Simulation summary

- Au4Ag5(110) (I4/mmm, #139), d_slab = 12.2 Å: LDA work function φ 5.08 eV